- tetragonal PtHfPr [No. 129]: DFT-r2SCAN heat of formation -0.92 eV atom⁻¹
- orthorhombic SnAg7Ba8Te8F8 [No. 22]: r2SCAN+rVV10 heat of formation -2.15 eV atom⁻¹
- PbSb2O6-type strontium metaantimonate: r2SCAN+rVV10 heat of formation -2.14 eV atom⁻¹
- monoclinic FeNiLiO4 [No. 15]: r2SCAN+U heat of formation -1.42 eV atom⁻¹
- hexagonal InPtHo [No. 189]: DFT-PBEsol heat of formation -1.02 eV atom⁻¹
- orthorhombic La3SbN2 [No. 59]: DFT-r2SCAN heat of formation -1.55 eV atom⁻¹
- hexagonal AlHf4C2N [No. 194]: DFT-r2SCAN heat of formation -1.16 eV atom⁻¹
- cubic manganese monogermanide [No. 198]: DFT-r2SCAN heat of formation -0.07 eV atom⁻¹
- trigonal Zr2O [No. 149]: DFT-r2SCAN heat of formation -1.96 eV atom⁻¹
- rhombohedral Sc2SbS [No. 166]: r2SCAN+rVV10 heat of formation -1.58 eV atom⁻¹
- Zr3Cu3O [Fd-3m]: DFT-r2SCAN heat of formation -0.92 eV atom⁻¹
- SrTe2S [P-421m]: r2SCAN+rVV10 heat of formation -0.92 eV atom⁻¹
- hexagonal NiSrP [No. 187]: DFT-r2SCAN heat of formation -0.95 eV atom⁻¹
- 2H-carborundum: DFT-r2SCAN heat of formation -0.29 eV atom⁻¹ [observed: SiC (3C, F-43m): formation enthalpy -62.7 kJ/mol (298 K)]
- Tl2GeO3 [Cmc21]: DFT-r2SCAN heat of formation -1.31 eV atom⁻¹
- tetragonal Al2Ga2Pr [No. 139]: DFT-r2SCAN heat of formation -0.51 eV atom⁻¹
- Zr6PtGa [Pm-3]: DFT-r2SCAN heat of formation -0.47 eV atom⁻¹
- Sr2CuSn6 [Amm2]: DFT-r2SCAN heat of formation -0.37 eV atom⁻¹
- TaS3 [C2/m]: DFT-r2SCAN heat of formation -0.95 eV atom⁻¹
- orthorhombic HfSc2Se4 [No. 65]: DFT-r2SCAN heat of formation -1.77 eV atom⁻¹
- monoclinic Ti4As2O11 [No. 15]: DFT-r2SCAN heat of formation -2.69 eV atom⁻¹
- rhombohedral Hf48Li [No. 155], NM calculation: DFT-r2SCAN heat of formation 0.06 eV atom⁻¹
- Th6MnHg2 [P-62m]: DFT-r2SCAN heat of formation -0.10 eV atom⁻¹
- A15 V3As: DFT-PBEsol heat of formation -0.52 eV atom⁻¹